Pnma Pt3Ge2(101) on Pnnm FeAs2(010) by r2SCAN+rVV10 with HSE06 band edges (remark: this method failed a lab check: a barrier's change between two metals on one substrate) => electron barrier height 0.385 eV, hole barrier height 0.939 eV
Al (110)/Mg2Ge (111) interface by r2SCAN+rVV10 with HSE06 band edges (remark: this method failed a lab check: a barrier's change between two metals on one substrate) => electron barrier height 0.0253 eV, hole barrier height 0.396 eV